Crystal  Symmetry  Case  Method  Remark  Result
aqueous cleavage of the Ga-O bond of Ga(OH)2(H2O)-OSn(OH)3 (a cluster model of an oxide of In, Ga, Zn or Sn, such as IGZO or ITO) by oxalic acid  -  3 extra explicit H2O, [etchant] = 1 M, incoming ligand coordinates to the metal first  r2SCAN-D4/SMD//B3LYP-D4  this method missed its lab check; includes the metal's uptake of water; the metal may hold too few waters; forms with a further bridge, which can be much lower, were left out  Gibbs energy of the reactant complex relative to the separated reactants (25 °C) -97.5 kJ/mol; Gibbs energy of the first intermediate relative to the separated reactants (with the bond whole and a new group other than water on the metal, 25 °C) -106.8 kJ/mol; Gibbs energy of the third transition state relative to the separated reactants (Ga-O breaks, 25 °C) -91.7 kJ/mol
bixbyite In2O3  Ia-3, cubic  oxygen-site nitrogen complexed with oxygen-site nitrogen, charge +2, spin 1, about C2 symmetry, nucleus: O with 4 In at 2.13 to 2.25 Å, 3.5 Å from the atom with the most spin, mean of 2 alike  DD-PBE0 on HSE06 geometries  -  isotropic ¹⁷O hyperfine coupling a -2.39 MHz; axial ¹⁷O hyperfine coupling b (A∥ = a + 2b) -0.97 MHz; quadrupole coupling eQVzz/h of ¹⁷O 1.77 MHz; net spin on the atom (in its Voronoi cell) 0.011 electrons
amorphous In-Ga oxide (In:Ga = 3:1)  -  O atom (bonded to 3 In; to 3 In and 1 Ga without the defect; 3.95 Å from the defect) at an O vacancy (charge +2; the missing O was bonded to 3 In and 1 Ga; nearest metals In at 2.1 Å, In at 2.2 Å, In at 2.6 Å, Ga at 2.6 Å and In at 3.6 Å)  r2SCAN meta-GGA  not checked against measurements; a learned potential made the glass; without the cell's charged background, about 0.2 eV higher per unit of positive charge; with the core hole its sign may differ  initial-state O 1s binding-energy shift (relative to its element's mean in the defect-free film) -0.35 eV; initial-state O 1s binding-energy shift (relative to the same atom without the defect) -0.46 eV
sapphire (Al2O3)  -  aluminum-site zirconium complexed with oxygen-site chlorine, spin-1/2 center with charge +1 and roughly C1 symmetry  PBEsol on HSE06 geometries  -  net spin on all the Al atoms 0.05 electrons; net spin on all the Cl atoms 0.06 electrons; net spin on all the O atoms 0.26 electrons; net spin on all the Zr atoms 0.64 electrons
bare bixbyite Y2O3(111)  -  F atom (in F5Mo; bonded to Mo; F-Mo 1.86 Å) of reacted MoF6 (split into F5Mo (on O and Y) and F (on Y)), coverage 0.52 per nm²  PBEsol ΔSCF on r2SCAN+rVV10 geometries  its lab check passed, but had no case like this; other products may be lower; less sure, as electrons probably drifted into a level that the hole pulls down  core-level F 1s binding energy (from the vacuum level of the adsorbate-free surface, calibrated to one measured line) 689.60 eV
amorphous oxide with a metal composition of In:Ga:Zn = 4:1:1  -  metal with a share of the trapped electrons at an O vacancy holding one H (charge -1; with two electrons trapped on metals)  LAK ΔSCF on r2SCAN geometries  not checked against measurements; a learned potential made the glass; without the cell's charged background, about 0.2 eV higher per unit of positive charge; most sites may ionize in a larger cell; some sites aren't minima in HSE06; some sites include a lasting rearrangement of the glass; most sites are probably less stable than at charge +1  core-level In 3d binding-energy shift (relative to its element's mean in the defect-free film, mean over the 5 sites where it's bonded to 3 O) -0.22 eV; core-level In 3d binding-energy shift (relative to its element's mean in the defect-free film, mean over the 18 sites where it's bonded to 4 O) -0.35 eV; core-level In 3d binding-energy shift (relative to its element's mean in the defect-free film, mean over the 4 sites where it's bonded to 4 O and 1 H) -0.21 eV; core-level In 3d binding-energy shift (relative to its element's mean in the defect-free film, mean over the 4 sites where it's bonded to 5 O) -0.22 eV
HF-induced splitting of Si(OH)F2-OSiH3 (SiO2 model cluster) at its Si–O bond under aqueous conditions  -  associative pathway, 2 additional explicit waters, etchant concentration 1 mol/L  PBE0-D3(BJ)/SMD//B3LYP-D4  this method missed its lab check; in ωB97M-V/SMD it lies below a neighboring minimum, so is no barrier from that side  Gibbs energy of the second transition state relative to the separated reactants (H transfer, 25 °C) 26.2 kJ/mol
reaction Ru(EtCp)(dmpd)* → Ru(EtCp)* + dmpd* on Ru(10-15) precovered with 1.2 dmpd per nm²  -  1.69 nm² cell, dmpd: 2,4-dimethylpentadienyl  optB88-vdW//rev-vdW-DF2  the same calculation in rev-vdW-DF2 missed its lab check on clean surfaces' barriers  activation barrier from the adsorbed reactant 0.13 eV; energy of the transition state relative to the gas-phase reactant -2.00 eV
Zn-Ge co-doped h-BN-like AlN (8.33% Zn, 8.33% Ge of cation sites), constrained to be planar  -  zero external stress, random alloy modelled by one Al40Zn4Ge4N48 SQS  r2SCAN+rVV10  not checked against measurements  lattice constant a 3.296 Å; lattice constant c 4.220 Å
H-passivated Si0.5Ge0.5(100)-2×1 surface with one H atom per dimer atom  -  gain peak (mostly the wag of CH2 bonded to C and N) in the infrared difference spectrum (after less before, reacting groups only, field normal to the surface, 20 cm-1 line width) of the step Si-H* + Hf(NEtMe)4 → Si-Hf(NEtMe)3* + HNEtMe, simulation cell of 1.2 nm²  r2SCAN+rVV10  one random arrangement of the alloy; the product may have lower forms  harmonic wavenumber 1369 cm-1
the reaction cyclo[CCHCHCHCHCH]* → cyclo[CCCHCHCHCH]* + H* on Si/Ti-terminated Ti5Si3(0001)  -  -  rev-vdW-DF2  not checked against measurements; the program warned about an electronic state  reaction energy (each species adsorbed separately) -1.45 eV
TaP  I41md  cleavage on the (100) plane, NbAs-type structure, a cut that shares one atomic plane's atoms between the two sides, with P outermost on one side and Ta and P on the other  r2SCAN+rVV10 on r2SCAN geometries  not checked against measurements; r2SCAN probably overstates the clean faces' magnetism  rigid work of separation (both faces together, unrelaxed) 6.92 J/m²; peak traction (in rigid separation, estimated at r2SCAN's peak opening) 43.9 GPa